Crystal	Symmetry	System	Theory	Plasma energy of the free electrons [eV]
Ba2AlGeF2	P63/mmc, hexagonal	-	r²SCAN+rVV10, from the optical spectrum	2.17
PdPtIn2	Fm-3m, cubic	wavelength: 800, thickness: 10	PBEsol, from the optical spectrum	7.63
YSeS	P4/nmm	wavelength: 633, thickness: 10	PBEsol, from the optical spectrum	5.99
MgPdPb	F-43m, cubic	-	r²SCAN, from the optical spectrum	7.05